Calculated properties

HSE06+D3(BJ)//r²SCAN+rVV10 gives a 2-atom cluster of tungsten on an α-cristobalite SiO2(101) slab terminated with 4.9 single silanols nm⁻² (lowest total energy among the structures sampled, no cluster-surface reaction) (remark: the same calculation in r2SCAN+rVV10 missed its lab check; rests on an intact structure that is metastable against reacting with the surface) a binding energy per atom relative to isolated adatoms (positive = bound) of 2.02 eV, an energy cost of splitting off one atom as an isolated adatom of 4.03 eV and an E_b/n relative to isolated gas-phase atoms (positive = bound) of 2.41 eV.